DFT results

At the PBEsol level, CoTi2P2Cl2 (Cm) shows a mean bond length between the Co site and its 5 nearest neighbours of 2.217 Å.